With HSE06, we obtain for Zn3MgHg2S4Se2 (#6) a mean Zn–neighbor distance (4 nearest neighbors) of 2.420 Å and a mean Mg–neighbor distance (4 nearest neighbors) of 2.466 Å. Calculations on CdMgZnS3 (Cc) with r2SCAN yield a mean Zn–neighbor distance (4 nearest neighbors) of 2.347 Å and a mean Mg–neighbor distance (4 nearest neighbors) of 2.445 Å.